Simulation summary

When an extra Zn atom in amorphous Al3O3N (charge +2, Fermi level at mid-gap, mean over cells' lowest sites) is calculated with r²SCAN (remark: not checked against measurements; a learned potential made the glass; the glass settled further in some cells), the E<sub>sol</sub> (ref. bulk Zn) is 1.34 eV and the E<sub>sol</sub> (ref. free Zn atom) is -0.14 eV.
When the loss of H⁺ from the neutral complex [Cr(OH)<sub>3</sub>(H<sub>2</sub>O)<sub>3</sub>] to give [Cr(OH)<sub>4</sub>(H<sub>2</sub>O)<sub>2</sub>]⁻ in water is calculated with r2SCAN-D4/SMD//B3LYP-D4 with no outer waters and a literature proton hydration energy (remark: the same calculation in ωB97M-V/SMD missed its lab check; the method's mean absolute error on like measurements is 4.0 log units), the −log K<sub>a</sub> at 25 °C is 11.7.
When aqueous-phase Si–N bond breaking by HF in silicon nitride modeled by the Si(NHSiH<sub>3</sub>)<sub>2</sub>(NH<sub>2</sub>)-NHSiH<sub>3</sub> cluster (extra explicit waters: 3, etchant: 1 M, mechanism: associative) is calculated with ωB97M-V/C-PCM//B3LYP-D4 (remark: this method missed its lab check), the Gibbs free energy of association of the separated reactants into the reactant complex at 25 °C is 10.0 kJ mol⁻¹, the first transition-state free energy referenced to the reactants at infinite separation (silicon–fluorine bond formation, 25 °C) is 26.5 kJ mol⁻¹, the Gibbs energy change from the separated reactants to the first intermediate (adduct) at 25 °C is -37.7 kJ mol⁻¹, the G(TS2, 2 H transfers) − G(separated reactants) at 25 °C is 31.1 kJ mol⁻¹, the Gibbs free energy of the second intermediate (adduct) relative to the separated reactants at 25 °C is -5.7 kJ mol⁻¹ and the G(TS3, Si-N breaking) − ΣG(isolated reactants) at 25 °C is -3.2 kJ mol⁻¹.
We ran r²SCAN on a free-standing (0001) slab, 1.43 nm thick, of molybdenum phosphide (MoP) (space group P-6m2, No. 187) (conduction along [1-100] at 300 K, 9 layers of atoms, each face ending in molybdenum) (remark: not checked against measurements) and found that its conductance per unit width in the ballistic limit (Fermi energy shifted by -0.2 eV) is 13.2 G₀/nm, its conductance per unit width in the ballistic limit (Fermi energy shifted by -0.1 eV) is 11.2 G₀/nm, its conductance per unit width in the ballistic limit (Fermi energy shifted by +0.1 eV) is 9.24 G₀/nm and its conductance per unit width in the ballistic limit (Fermi energy shifted by +0.2 eV) is 10.3 G₀/nm.
We ran r2SCAN-D4/SMD//B3LYP-D4 on the breaking of the Zr-O bond in a cluster model of ZrO<sub>2</sub>, Zr(OH)<sub>3</sub>-OZr(OH)<sub>3</sub>, on reaction with H<sub>2</sub>PO<sub>4</sub>⁻ in the aqueous phase (3 added explicit waters, c(etchant) = 1 mol/L, via initial addition of the new group to the metal) (remark: this method missed its lab check; the metal has fewer neighbors than in many solids, so may react far more easily than its film; the metal may hold too few waters; ωB97M-V's barriers on metals are below measured ones; forms with a further bridge, which can be much lower, were left out) and found that its Gibbs free energy barrier at 25 °C (largest rise from the reactants or any preceding minimum) is 43.6 kJ mol⁻¹ and its log10 of the reaction rate per bond in 1/s from the Eyring equation at 25 °C with 1 M etchant is 5.2.
We ran optB88-vdW//r2SCAN+rVV10 on the reaction Ru(PhEt)(Et-chd) → Ru(PhEt)* + Et-chd* (Ru(PhEt)(Et-chd) = (1-ethyl-1,4-cyclohexadiene)(ethylbenzene)ruthenium) at a full inhibitor layer of 3-hexyne (bound by hexyne → C6H9* + ½ H2; 2.8 per nm²), less one molecule per cell, on bare TiN(100) surface (1.78 nm² supercell) (remark: not checked against measurements) and found that its final-state energy with products adsorbed, relative to reactants at infinite separation is -1.53 eV.
We ran r2SCAN+rVV10 on MoO2Cl2 adsorbed on a full inhibitor layer of butylphosphonic acid (bound by BuPO3H2 + OH* → PC4H10O3* + H2O; 0.7 per nm²) on methylated a-SiO<sub>2</sub> (SiOCH model) with 2.8 Si-CH<sub>3</sub> and 1.4 OH per nm² (1.45 nm² supercell) (remark: one patch of a glass that a learned potential made; the slab may have a lower form) and found that its d<sub>min</sub>(Cl_molecule–H_inhibitor) is 2.15 Å, its d<sub>min</sub>(Mo_molecule–O_inhibitor) is 2.13 Å, its vertical distance of the precursor's Mo above the undisturbed layer's highest heavy atom is 1.0 Å and its net Bader charge of the adsorbed molecule is -0.12 e.
When an F atom (in F6Mo; bonded to Mo; one of 3 alike) of reacted MoF6 (turned into F6MoO (with O from the slab, on In and Zn)) on amorphous InGaZnO<sub>4</sub> with a surface OH density of 6.9 nm⁻² (0.86 nm⁻² coverage) is calculated with r2SCAN ΔSCF on r2SCAN+rVV10 geometries (remark: not checked against measurements; one small patch, and a learned potential made the glass; the surface is metastable, as it has a lower form; other products may be lower; less sure, as electrons probably drifted into a level that the hole pulls down), the ΔBE(F 1s) vs. F bonded to Mo in MoF<sub>6</sub>(g) is -3.26 eV and the final-state term of ΔBE(F 1s) vs. gas-phase MoF<sub>6</sub> (reference F bonded to Mo) is -1.12 eV.
We ran ωB97M-V//r2SCAN+rVV10 on SiH2(NMe2)2 adsorbed on bare Ge(100), with buckled dimers (p(2×2)) (non-dissociative adsorption, θ = 0.78 nm⁻²) (remark: the same calculation in r2SCAN+rVV10 missed its lab check) and found that its ΔE<sub>ads</sub> (negative means binding) is -1.85 eV.
When interstitial Mg in C (space group Fd-3m) (charge +2, no free-carrier scattering) is calculated with PBEsol (partly with r2SCAN force constants) + T-matrix and Boltzmann transport (remark: the same calculation in r2SCAN missed its lab check on dopants that give free carriers; from a small supercell, whose images affect the defect strongly), the phonon thermal conductivity at room temperature and a defect density of 1 × 10¹⁷ cm⁻³ is 2290 W m-1 K-1, the k<sub>L</sub> (300 K, defect conc. 1e18 cm⁻³) is 2130 W m-1 K-1, the lattice thermal conductivity at room temperature for a defect concentration of 1 × 10¹⁹ cm⁻³ is 1380 W m-1 K-1, the lattice heat conductivity for 1 × 10²⁰ defects per cubic centimetre at room temperature is 568 W m-1 K-1 and the phonon thermal conductivity at room temperature and a defect density of 1 × 10²¹ cm⁻³ is 215 W m-1 K-1.
We ran RPBE//r2SCAN+rVV10 on the reaction RuO4 → RuO3* + O* on clean Ru(0001) surface (1.01 nm² supercell) (remark: not checked against measurements; other bonds change too; the path was followed in a higher electronic state) and found that its E(adsorbed products) − E(separated reactants), with the surface annealed is -2.85 eV.
We ran RPBE on ZrNi<sub>2</sub>Al<sub>5</sub> intermetallic (space group I4/mmm, No. 139) (remark: not checked against measurements) and found that its ρ₀λ product along a (constant mean free path approximation) is 13.9 ×10⁻¹⁶ Ω m², its ρ₀λ product along c (constant mean free path approximation) is 34.7 ×10⁻¹⁶ Ω m² and its direction-averaged ρ₀λ product (constant mean free path approximation) is 17.4 ×10⁻¹⁶ Ω m².
When the aqueous reaction CH3C(O)OOH + SiH(OH)(GeH3)2 → CH3COOH + Si(OH)2(GeH3)2 (undissociated molecules at 1 mol/L in pure water, no explicit solvent) is calculated with r2SCAN-D4/SMD//B3LYP-D4 (remark: checked against only a few measurements), the free-energy change ΔG from reactants to products at 25 °C is -422.3 kJ mol⁻¹.
When an O atom (neighbours Ga at 1.91 Å (which has 5 O), Ga at 1.94 Å (4 O), Zn at 2.04 Å (4 O), In at 2.14 Å (6 O)) in amorphous In-Ga-Zn oxide (In:Ga:Zn = 1:2:1) (defect-free, quenched sample 4, 1 eV broadening, energy scale calibrated to ZnO's measured peak) is calculated with r2SCAN with a full core hole (remark: not checked against measurements; a learned potential made the glass), the maximum cross-section σ<sub>max</sub> of the 1st of 3 O K-edge absorption peaks is 1.27 Mb, the peak absorption cross section at the oxygen K edge (2nd peak out of 3) is 0.44 Mb and the σ<sub>abs</sub> at the 3rd of 3 O K-edge peaks is 0.42 Mb.
When SiH<sub>2</sub>F<sub>2</sub>* dissociation to SiHF<sub>2</sub>* + H* over the hexagonal MoSi<sub>2</sub>(10-11) surface with Si termination is calculated with harmonic transition-state theory on optB88-vdW//rev-vdW-DF2 (remark: the same calculation in rev-vdW-DF2 missed its lab check on barriers; the surface itself rearranges; a pose with a barely broken bond is lower; the saddle is mainly another motion than the bond's breaking), the common logarithm of the rate constant of the back reaction in s⁻¹ per site, at 300 °C and unit coverages is 5.3.
We ran PBEsol (partly with r2SCAN force constants) + T-matrix on Na replacing Si in beta-silicon nitride (in the q = -3 charge state) (remark: not checked against measurements; the defect's scattering is probably a little low; a weak resonance can come from the cell's size; this method makes the pure crystal's conductivity far too high) and found that its resonance frequency for phonon scattering is 3.4 THz.
When gaseous MoCpCl(CO)3 (name: tricarbonylchloro(cyclopentadienyl)molybdenum) is calculated with ωB97M-V without VV10//ωB97X-D3(BJ), the permanent dipole moment is 5.19 D.
When the gas-phase reaction Ga(OtBu)3 + H2S → Ga(OtBu)2(SH) + tBuOH is calculated with ωB97M(2)//PBE0-D3(BJ) (remark: not checked against measurements), the enthalpy change of the reaction at 298 K is -22.5 kJ mol⁻¹.
We ran r2SCAN+rVV10 on rev-vdW-DF2 geometries on an ordered monolayer of the carboxylic acid C12H24O2 (R-COOH → RCOO* + ½ H2, R = undecyl) on bare Co(0001) surface (5.44 × 10¹⁴ molecules/cm², 2 per cell) (remark: not checked against measurements) and found that its monolayer formation energy per molecule from the uncoated substrate and the vapor (negative values favorable) is -1.94 eV and its work function Φ of the uncoated substrate is 5.12 eV.
We ran HSE06 on r2SCAN geometries on an O atom (neighbours Zn at 1.94 Å (which has 4 O), Zn at 2.03 Å (4 O), Ga at 2.08 Å (5 O), Zn at 2.17 Å (4 O); 3.08 Å from the defect) at an O vacancy holding one H (charge +1; as H on metal; the missing O was bonded to 2 Ga and 2 Zn; nearest metals Ga at 1.7 Å, Zn at 2.5 Å, Zn at 2.7 Å, Zn at 3.4 Å and Ga at 3.6 Å) in amorphous gallium-zinc oxide (1:2 Ga:Zn) (remark: such values missed their lab check; a learned potential made the glass; includes a lasting rearrangement of the glass) and found that its ¹⁷O QCC (C_Q) is -1.67 MHz and its asymmetry parameter η of the electric field gradient tensor is 0.07.
When N replacing P in zinc blende boron phosphide (space group F-43m, No. 216) (with 1 × 10²⁰ cm⁻³ of charge-neutral defects) is calculated with r2SCAN + T-matrix and Boltzmann transport (remark: this method missed its lab check), the phonon thermal conductivity at 200 K is 642 W m-1 K-1, the phonon thermal conductivity at 400 K is 257 W m-1 K-1 and the phonon thermal conductivity at 600 K is 164 W m-1 K-1.
When a Zn atom (in C2H5Zn; bonded to C, and to 2 O of the surface) of the adsorbed product of the step O-H* + ZnEt2 → O-ZnEt* + C2H6 on surface-hydroxylated anatase TiO<sub>2</sub>(001) (4.7 OH_t/nm²) (0.78 nm⁻² coverage) is calculated with r2SCAN ΔSCF on r2SCAN+rVV10 geometries (remark: its lab check passed, but had no case like this; the real surface's full reconstruction is left out; its calibration, in a metal, may not carry over; the product may have lower forms), the zinc 2p3/2 ionisation energy referred to the adsorbate-free surface's vacuum level after calibration against a single measured line is 1027.39 eV.
When F⁻ formation from gaseous RuF(CO)<sub>3</sub> by electron-induced ion-pair dissociation, leaving Ru(CO)<sub>3</sub>⁺ is calculated with CCSD(T)//ωB97X-D3(BJ) (remark: not checked against measurements), the thermochemical onset at 0 K is 8.36 eV.
When the gas-phase dissociation Ru(CO)4(PMe3)⁺ → Ru(CO)3(PMe3) + CO⁺ is calculated with ωB97M-V//ωB97X-D3(BJ) (remark: not checked against measurements), the E<sub>diss</sub> at 0 K is 9.09 eV.